First-principles data

## CePtGe (space group I41md)
r²SCAN results
remark: the magnetic order is undecided
net magnetic moment μ: 0.32 μB/atom